{"formula": "HfPdAl", "sg": "F-43m", "case": "(110) surface, 6.5 Å film", "xc": "SevenNet-l3i5 (machine-learned potential)", "surface formation energy [J/m^2]": 1.39}
{"formula": "Ni2Cu5", "sg": "C2/m", "case": "(100) surface, 8.2 Å film", "xc": "MEAM (force field)", "surface formation energy [J/m^2]": 1.42}